Simulation summary

stack of 5 WS$_{2}$ monolayers in AbA CaC AbA BcB CaC order, sites labeled bottom to top, uppercase for anions and lowercase for cations by optB86b-vdW (remark: not checked against measurements; this method probably binds layers somewhat too strongly) => interlayer binding energy E$_{b}$ per interface 25.10 meV/Å^2